DFT results

elementary step COOH* + * → COH* + O* on Ru(10-15)
functional: optB88-vdW//rev-vdW-DF2
remark: not checked against measurements
reaction energy E_rxn, non-interacting separate adsorbates: -0.49 eV

amorphous Si3N4 with 4.3 NH2 and 4.3 NH per nm², reaction [C5H7O2]* + Hf(NO3)4 → NO3* + [C5H7O2]Hf(NO3)3 at a full inhibitor layer of acetylacetone (enol) (bound by Hacac + NH2* → C5H7O2* + NH3; 3.4 per nm²), less one molecule per cell,, 1.16 nm² cell
functional: HSE06-D3(BJ)//r²SCAN+rVV10
remark: not checked against measurements; its edge-sharing tetrahedra may be unusually reactive; one patch of a glass that a learned potential made; the separated products may be too high; the slab has a lower form
reaction energy from the separated reactants to the separated products: -0.34 eV

reaction Al(hfac)(CH3)* → Al(hfac)* + CH3* on Rh(211), hfac: hexafluoroacetylacetonate
functional: rev-vdW-DF2
remark: this method puts whole depositions too far uphill
reaction energy E_rxn, non-interacting separate adsorbates: -0.47 eV

bare W(110) surface, reaction Mo(NMe2)4 → C8H23MoN4* + H* (by C-H scission; Mo(NMe2)4 = tetrakis(dimethylamido)molybdenum) at a full inhibitor layer of butanethiol (bound by BuSH → C4H9* + S* + ½ H2; 2.7 per nm²), less one molecule per cell,, 1.48 nm² cell
functional: r²SCAN+rVV10
remark: not checked against measurements
ΔE_rxn (separated reactants → adsorbed products): -1.39 eV

dissociation of CH3CH2CHC* into CH3CHCHC* and H* on the Si-terminated TiSi(210) surface (lattice parameters b < c < a)
functional: optB88-vdW//rev-vdW-DF2
remark: not checked against measurements
reaction energy E_rxn, non-interacting separate adsorbates: 0.00 eV

amorphous HfO2 surface with an OH density of 6.7 nm⁻², reaction O-H* + MoCl5 → O-MoCl4* + HCl at a full inhibitor layer of aniline (bound by aniline + OH* → C6H6N* + H2O; 4.2 per nm²), less one molecule per cell,, 1.19 nm² cell
functional: rev-vdW-DF2//r²SCAN+rVV10
remark: not checked against measurements; one patch of a glass that a learned potential made; other bonds change too
reaction energy from the separated reactants to the separated products: -1.03 eV

ring opening of adsorbed cyclo[C(CH)CCHCHCH] to CHCCHCHCHC* on Pt(111)
functional: RPBE//rev-vdW-DF2
remark: not checked against measurements
reaction energy E_rxn, non-interacting separate adsorbates: -0.69 eV

otherwise H-saturated Si(001)(2×1) containing rebonded SB steps, reaction GeH3* + H* → GeH2* + H2(g) (elimination from an adsorbed fragment; the group's H leaves with the other site's H, and its Ge atom bonds to that site) at two neighbouring rebonded atoms at a step's foot (Si-GeH3 and Si-H), 4.73 nm² cell
functional: RPBE//r²SCAN+rVV10
remark: not checked against measurements
overall reaction energy, products separated: 0.87 eV
ΔE_rxn (adsorbed products, before desorption): 0.90 eV
E_des (product): -0.04 eV